With DFT (PBEsol), we obtain for rhombohedral AgK2Cs3Sb2 (space group R-3m) a conduction-band effective mass of 0.19 m_0.
With DFT (r2SCAN), we obtain for triclinic AlGa4InAs2N4 (space group P1) a conduction-band effective mass of 0.15 m_0.
Calculations on monoclinic ZnMgGeO4 (space group Cm) with DFT (PBEsol) yield a conduction-band effective mass of 0.29 m_0.
Calculations on monoclinic Al3GaAsPSb2 (space group Cm) with hybrid DFT (HSE06) yield a conduction-band effective mass of 0.16 m_0.
Calculations on Mg2GeO4 (space group Pbam) with TASK yield a conduction-band effective mass of 0.40 m_0.
With mBEEF, we obtain for GaAlPSb (space group Cm) a conduction-band effective mass of 0.24 m_0.
With HSE12s, we obtain for monoclinic IrGeSe (space group P2_1) a conduction-band effective mass of 0.93 m_0.
With r2SCAN+SOC, we obtain for orthorhombic ZnRb2Ge (space group Cmcm) a conduction-band effective mass of 0.35 m_0.
Calculations on Re2SeTe3 (space group P-1) with r2SCAN+rVV10 yield a conduction-band effective mass of 1.19 m_0.
With rVV10, we obtain for a free-standing 2D crystal of monoclinic HfTeSe4 (space group P2/m) (1 layer) (remark: doubtful) a conduction-band effective mass of 0.16 m_0.
With DFT (PBEsol), we obtain for orthorhombic SrBa3O4 (space group Cmmm) (remark: doubtful) a conduction-band effective mass of 0.51 m_0.
With TASK, we obtain for orthorhombic In2AlAs3 (space group Cmc2_1) a conduction-band effective mass of 0.10 m_0.
With DFT (PBEsol), we obtain for CsRb4I5 (space group Immm) a conduction-band effective mass of 0.33 m_0.
With DFT (LDA), we obtain for a free-standing 2D crystal of rhombohedral PbAt2 (space group R-3m) (3 layers) a conduction-band effective mass of 0.17 m_0.
Calculations on cubic GaOsNbMg (space group F-43m) with DFT (LDA) yield a conduction-band effective mass of 0.33 m_0.
Calculations on hexagonal PbFrCO3F (space group P-6m2) with r2SCAN+rVV10 yield a conduction-band effective mass of 0.53 m_0.
With AK13, we obtain for monoclinic RuSbS (space group P2_1) a conduction-band effective mass of 1.75 m_0.
Calculations on orthorhombic TlZnCsF4 (space group Fmm2) with DFT (LDA) yield a conduction-band effective mass of 0.55 m_0.
Calculations on orthorhombic GaBN2 (space group Amm2) with hybrid DFT (HSE06) yield a conduction-band effective mass of 0.54 m_0.
Calculations on monoclinic Hf2SrBa3Se8 (space group Pm) with DFT (r2SCAN) yield a conduction-band effective mass of 0.64 m_0.
With mBJ, we obtain for monoclinic Sn2SiSe4 (space group Cm) a conduction-band effective mass of 0.58 m_0.
Calculations on orthorhombic MgCa3S2O2 (space group Cmmm) with mTASK yield a conduction-band effective mass of 0.46 m_0.
With DFT (LDA), we obtain for tetragonal SrTe3 (space group P-42_1m) a conduction-band effective mass of 0.18 m_0.
Calculations on Ba2Ag2Cu2SeS3 (space group Cm) with DFT (r2SCAN) (remark: doubtful) yield a conduction-band effective mass of 0.51 m_0.